Simulation summary

Within HSE, ordered Sr2Sb0.75As0.25 [Amm2] (remark: doubtful: it includes the strain energy of another functional's geometry) is found to have an enthalpy of mixing ΔH_mix from the I4/mmm end members Sr2Sb and Sr2As of 7.796 meV/atom.